DFT results

a regular In-O bond near the interface of amorphous Al2O3 on amorphous InGaZnO4, 2.0 Å into the amorphous InGaZnO4 from interface 1, total charge 0, reaction: among the atoms of In-O + HF, a step that breaks In-O, In-O, In-O, In-O, Zn-O, O-Al and O-H and forms In-O, In-O, In-F, In-O, O-Al, O-Al and O-H by HSE06 (remark: one path at one site in one model; may include a change elsewhere in the stack; not checked against measurements) -> initial-state energy on the reaction path, measured from the bare neutral site and isolated HF -0.66 eV, EFS − E(site⁰) − E(HF, gas) -1.25 eV
a regular Si-O bond near the interface of amorphous HfO2 on amorphous SiO2, 1.3 Å into the amorphous SiO2 from interface 1, total charge 0, reaction: Si-O + HF → Si-F + H-O by RPBE (remark: one path at one site in one model; an end point may not be fully relaxed; the path dips below its start; not checked against measurements) -> initial-state energy on the reaction path, measured from the bare neutral site and isolated HF 0.37 eV
ordinary Si–Si bond in the vicinity of the Si(001)/SiO2 interface, 0.2 Å into the amorphous SiO2 from interface 2, total charge 0, reaction: Si-Si + HF → Si-F + H-Si by HISS (remark: one path at one site in one model; not checked against measurements) -> initial-state energy on the reaction path, measured from the bare neutral site and isolated HF 1.19 eV, EFS − E(site⁰) − E(HF, gas) -0.05 eV
normal Ge–Ge bond close to the interface between a nitrided GeO2 film and a (001)-oriented Ge substrate, 1.1 Å into the Ge from interface 2, total charge 0, reaction: among the atoms of Ge-Ge + HF, a step that breaks Ge-Ge and F-H and forms Ge-H, Ge-H and Ge-F by HISS (remark: one path at one site in one model; not checked against measurements) -> initial-state energy on the reaction path, measured from the bare neutral site and isolated HF 0.15 eV, EFS − E(site⁰) − E(HF, gas) 0.94 eV
regular Zn-O bond near the a-SiO2/a-InGaZnO4 interface, 0.6 Å into the amorphous SiO2 from interface 1, total charge 0, reaction: Zn-O + HF → Zn-F + H-O by RPBE (remark: one path at one site in one model; not checked against measurements) -> initial-state energy on the reaction path, measured from the bare neutral site and isolated HF 0.11 eV, EFS − E(site⁰) − E(HF, gas) 1.70 eV
ordinary Si–Si bond in the vicinity of the Si(001)/Si4O5N2 interface, 0.1 Å into the amorphous Si4O5N2 from interface 2, total charge 0, reaction: Si-Si + HF → Si-F + H-Si by r2SCAN+rVV10 (remark: one path at one site in one model; the reactants have a lower arrangement; not checked against measurements) -> initial-state energy on the reaction path, measured from the bare neutral site and isolated HF -0.04 eV
O vacancy near the interface of SiO2 on Si-strained Si0.75Ge0.25(001), 0.9 Å into the Si0.75Ge0.25 from interface 1, total charge 0, reaction: Si-Si + HF → Si-F + H-Si by HSE06 (remark: one path at one site in one model; the reactants have a lower arrangement; not checked against measurements) -> initial-state energy on the reaction path, measured from the bare neutral site and isolated HF 0.16 eV
regular Ga-O bond near the a-HfO2/a-InGa3Zn2O8 interface, 2.2 Å into the amorphous InGa3Zn2O8 from interface 1, total charge 0, reaction: Ga-O + HF → Ga-F + H-O by HISS (remark: one path at one site in one model; the bonds that change differ from those named; an end point may not be fully relaxed; the path dips below its start; not checked against measurements) -> initial-state energy on the reaction path, measured from the bare neutral site and isolated HF -0.20 eV